First-principles data

Q: What does r2SCAN+rVV10 give for Fr₂AgAmI₆ (No. 225)?
A: The number of 4d electrons per silver atom in filled states is 9.9, the normalized first moment of the occupied Ag 4d projected density of states about E_F is -3.39 eV, the number of 6d electrons per americium atom in filled states is 2.0, the number of 5f electrons per americium atom in filled states is 6.5, the normalized first moment of the occupied Am 5f projected density of states about E_F is -0.60 eV and the number of 5p electrons per iodine atom in filled states is 5.4.

Task: estimate the r2SCAN meta-GGA result for KGdGe₂O₆ (No. 15).
Answer: calculated lowest direct bandgap 4.20 eV

Q: What does r2SCAN meta-GGA give for HfCo₄P₂ (No. 136)?
A: The Hf 5d PDOS at E_F (states/eV/Hf atom) is 0.47, the Co 3d PDOS at E_F (states/eV/Co atom) is 0.67 and the P 3p PDOS at E_F (states/eV/P atom) is 0.16.

Task: estimate the r2SCAN+rVV10 result for HgNpGeI₆ (No. 149).
Answer: calculated E_g 0.24 eV